Computed values

DFT-r2SCAN run on TiTa6Nb5 (Immm) finished: real part of the dielectric function at 633 nm = -4.1, absorptive part ε2 of the complex permittivity for 633 nm light = 10
DFT-r2SCAN run on Sr4InGa2 (R-3m) finished: real part of the dielectric function at 633 nm = -5.1, absorptive part ε2 of the complex permittivity for 633 nm light = 16
DFT-r2SCAN run on ScCu4ZnGa2 (R-3m) finished: real part of the dielectric function at 633 nm = -6.8, absorptive part ε2 of the complex permittivity for 633 nm light = 12
r²SCAN+rVV10 run on ZnIn2Bi (P4/mmm) finished: real part of the dielectric function at 633 nm = -44, absorptive part ε2 of the complex permittivity for 633 nm light = 24
DFT-r2SCAN run on Ta3VMo2 (P4/mmm) finished: real part of the dielectric function at 633 nm = -0.88, absorptive part ε2 of the complex permittivity for 633 nm light = 18
DFT-r2SCAN run on ThP (thorium monophosphide) (Fm-3m) finished: real part of the dielectric function at 633 nm = 2.0, absorptive part ε2 of the complex permittivity for 633 nm light = 2.9
DFT-r2SCAN run on Y4PtSe2S (P2/m) finished: real part of the dielectric function at 633 nm = 2.8, absorptive part ε2 of the complex permittivity for 633 nm light = 4.6
DFT-r2SCAN run on Pt15CuZn4 (P4/mmm) finished: real part of the dielectric function at 633 nm = -12, absorptive part ε2 of the complex permittivity for 633 nm light = 22
DFT-r2SCAN run on ScTi2Pd8 (C2/m) finished: real part of the dielectric function at 633 nm = 5.4, absorptive part ε2 of the complex permittivity for 633 nm light = 26
DFT-r2SCAN run on CrRh2 (I4/mmm) finished: real part of the dielectric function at 633 nm = -14, absorptive part ε2 of the complex permittivity for 633 nm light = 38
DFT-r2SCAN run on ZrZnIn2 (P4/mmm) finished: real part of the dielectric function at 633 nm = 14, absorptive part ε2 of the complex permittivity for 633 nm light = 30
DFT-r2SCAN run on TiCuSb (I4/mmm) finished: real part of the dielectric function at 633 nm = 4.3, absorptive part ε2 of the complex permittivity for 633 nm light = 16